Simulation summary

Task: estimate the RPBE result for a single Cu adatom on the Ta(110) surface alloy with 25 at.% Sb in the outermost layer (remark: not checked against measurements; probably depends on the cell's size; the added element's arrangement is assumed).
Answer: hopping diffusion barrier in the easiest direction 0.561 eV